Computed values

Within HSE06, the point defect Hf_Nb in NbRh [P4/mmm] (1 in 16) (remark: doubtful) is found to have a substitution energy of -0.77 eV. Within r²SCAN, Mg3Lu4Co2 [P2/m] is found to have a density of 7.382 g/cm³, a mean distance to the nearest neighbour of 2.707 Å, a lattice constant a of 7.415 Å, a lattice constant b of 3.575 Å, a lattice constant c of 8.044 Å and a β of the conventional cell of 110.0 °. Within HISS, the (110) surface of SrCaAuAg [F-43m] (10.5 Å film) (remark: doubtful: it includes the strain energy of another functional's geometry) is found to have a surface energy of 0.46 J/m2. A neutral O interstitial in La2ScAlO6 [R3] (30-atom cell, from the pure elements) was studied in HSE06 (remark: doubtful: it includes the strain energy of another functional's geometry), where its formation energy equals 0.55 eV. Within HSE06, the point defect v_Te[0] (next to 3 Hg and 1 Zn) in HgZn2STe2 [P3m1] (24-atom cell) is found to have a calculated widest gap near the Fermi level of 0.671 eV and a calculated gap between filled and empty levels of 0.671 eV. The (10-10) surface of Sc6RhAs2 [P-62m] (19.0 Å film) was studied in HSE06, where its density of states within about 0.2 eV of the Fermi level equals 0.730 states/eV per atom. Within DD-RSH-CAM, the point defect Na_Li in K2LiAlH6 [Fm-3m] (1 in 4) is found to have a calculated widest gap near the Fermi level of 4.473 eV and a calculated gap between filled and empty levels of 4.473 eV. A neutral O vacancy (site 7 of 8) in CaLa3Fe4O12 [Pm] (40-atom cell) was studied in PBEsol, where its density of states within about 0.4 eV of the Fermi level equals 0.439 states/eV per atom, its spin polarisation near the Fermi level equals -63.86 %, its net spin moment of the cell equals 25.37 μB and its largest spin moment on one atom equals 3.166 μB. The (100) surface of Nb2Co2In [P4/mbm] (3.5 Å film) was studied in HSE06, where its calculated band gap equals 0.00 eV. YRh2Sn [I4/mmm] was studied in PBEsol+DMFT, where its largest lasting moment of a d shell in the paramagnet equals 0.046 μB, its largest instantaneous moment of a d shell equals 1.171 μB and its mass enhancement of the quasiparticles equals 1.082. Within PBEsol, the point defect Ta_Ti in HfZrTiNi4As4 [Pm] (1 in 4) is found to have a density of states within about 0.4 eV of the Fermi level of 0.423 states/eV per atom. Within MGGAC, a neutral C interstitial in CuSn2SeS3 [R-3m] (28-atom cell) is found to have a density of states within about 0.4 eV of the Fermi level of 0.175 states/eV per atom. Within MACE-MPA-0 (machine-learned potential), Pb substituting for Al (site 2 of 2) in La5InAl4 [P4/mmm] (1 in 16) is found to have a substitution energy of -0.18 eV. Within HSE12s, PbMn2Cl6 [P-31m] is found to have a hole mass (harmonic mean over directions) of 0.890 m_e and a largest spin moment on one atom of 4.672 μB. Sr6AsPSb2 [Pmm2] was studied in r2SCAN+D3(BJ) (remark: doubtful: it includes the strain energy of another functional's geometry), where its energy of mixing from Sr3AsSb and Sr3PSb in the Pmmn structure equals 0.914 meV/atom. The point defect O_i[0] in Rb2Ti6O13 (rubidium hexatitanate) [C2/m] (42-atom cell) was studied in HISS, where its calculated widest gap near the Fermi level equals 5.139 eV and its calculated gap between filled and empty levels equals 5.139 eV.